* β-trisilicon tetranitride, vanadium substitutional on Si, charge -1, spin 1, about Cs symmetry, nucleus: Si with 4 N at 1.67 to 1.75 Å, 3.07 Å from the atom with the most spin, mean of 2 alike: HSE06 net spin on the atom (in its Voronoi cell) 0.008 electrons, net s spin on the atom (in its PAW sphere) 0.002 electrons, net p spin on the atom (in its PAW sphere) 0.002 electrons, net d spin on the atom (in its PAW sphere) 0.002 electrons
* 4H-carborundum, P-P pair (PSi–PC), 4H polytype, charge +1, spin 1/2, on the hexagonal site of C and the quasi-cubic site of Si, about Cs symmetry, nucleus: Si with 4 C at 1.87 to 1.91 Å, 3.11 Å from the atom with the most spin, mean of 2 alike: PBEsol on HSE06 geometries (remark: this charge is never the stable one) net spin on the atom (in its Voronoi cell) 0.014 electrons
* monoclinic hafnium dioxide in P2_1/c, Lu-Lu pair (LuHf–LuHf), charge -1, spin 1/2, about C1 symmetry, nucleus: Lu with 7 O at 2.15 to 2.32 Å, part of the defect, 2.3 Å from the atom with the most spin: HSE06 (remark: this charge is never the stable one) net spin on the atom (in its Voronoi cell) -0.003 electrons, net s spin on the atom (in its PAW sphere) -0.001 electrons, net p spin on the atom (in its PAW sphere) -0.001 electrons, net d spin on the atom (in its PAW sphere) -0.007 electrons, net f spin on the atom (in its PAW sphere) 0.004 electrons
* diamond cubic Si in Fd-3m, B on Si's site next to Se on Si's site, charge 0, spin 1/2, about Cs symmetry, nucleus: Si with 3 Si at 2.34 to 2.35 Å and 1 Se at 2.51 Å, 4.02 Å from the atom with the most spin: DD-PBE0 on HSE06 geometries (remark: probably depends on the cell's size) net spin on the atom (in its Voronoi cell) 0.091 electrons
* A-lanthanum(III) oxide, Fe substitutional on La (FeLa), charge +3, spin 2, about C1 symmetry, nucleus: La with 7 O at 2.31 to 2.71 Å, 6.01 Å from the atom with the most spin: DD-PBE0 on HSE06 geometries (remark: this charge is never the stable one; a lower, rearranged state exists) net spin on the atom (in its Voronoi cell) 0.016 electrons
* corundum (aluminium oxide), Rh substitutional on Al (RhAl), charge -2, spin 1, about C3 symmetry, nucleus: Rh with 6 O at 2.13 to 2.27 Å, part of the defect and with the most spin: DD-PBE0 on HSE06 geometries net spin on the atom (in its Voronoi cell) 1.650 electrons
* ordered Hf0.5Zr0.5O2 in Pc, Ti-Al pair (TiHf–AlZr), polar orthorhombic phase, Hf and Zr in alternate (001) planes, charge 0, spin 1/2, about C1 symmetry, nucleus: Hf with 7 O at 2.00 to 2.31 Å, 2.31 Å from the atom with the most spin: HSE06 (remark: a lower, rearranged state exists) net spin on the atom (in its Voronoi cell) -0.008 electrons, net d spin on the atom (in its PAW sphere) -0.007 electrons
* monoclinic zirconium oxide, Ta-Ca pair (TaZr–CaZr), charge -2, spin 1/2, about C1 symmetry, nucleus: Ta with 7 O at 1.97 to 2.25 Å, part of the defect and with the most spin: HSE06 net spin on the atom (in its Voronoi cell) 0.640 electrons, net s spin on the atom (in its PAW sphere) 0.077 electrons, net p spin on the atom (in its PAW sphere) 0.001 electrons, net d spin on the atom (in its PAW sphere) 0.634 electrons, net f spin on the atom (in its PAW sphere) 0.001 electrons
* zinc-blende GaP in F-43m, Cu on Ga's site, charge 0, spin 1, about C3v symmetry, nucleus: P with 4 Ga at 2.36 to 2.37 Å, 5.98 Å from the atom with the most spin, mean of 3 alike: DD-PBE0 on HSE06 geometries (remark: sensitive to the k-mesh) net spin on the atom (in its Voronoi cell) 0.021 electrons
* zincblende Si0.5Ge0.5, Cd substitutional on Si (CdSi), an ordered alloy, charge 0, spin 1, about C3v symmetry, nucleus: Cd with 4 Ge at 2.50 to 2.60 Å, part of the defect, 2.6 Å from the atom with the most spin: HSE06 (remark: the ground state is unsure; probably depends on the cell's size) net spin on the atom (in its Voronoi cell) 0.204 electrons, net s spin on the atom (in its PAW sphere) -0.006 electrons, net p spin on the atom (in its PAW sphere) 0.112 electrons, net d spin on the atom (in its PAW sphere) 0.022 electrons, net f spin on the atom (in its PAW sphere) 0.001 electrons
* germanium-I, In-vacancy complex (VGe–InGe), at the measured lattice, charge 0, spin 1/2, about C2h symmetry, nucleus: Ge with 4 Ge at 2.45 to 2.48 Å, 4.16 Å from the atom with the most spin, mean of 2 alike: DD-PBE0 on HSE06 geometries (remark: probably depends on the cell's size; sensitive to the k-mesh) net spin on the atom (in its Voronoi cell) 0.015 electrons
* quartz (silicon dioxide) in P3_221, S-F pair (SO–FO), charge 0, spin 1/2, about C1 symmetry, nucleus: Si with 2 O at 1.62 to 1.64 Å and 1 S at 2.11 Å, with the most spin: r2SCAN on HSE06 geometries (remark: this charge is never the stable one) net spin on the atom (in its Voronoi cell) 0.592 electrons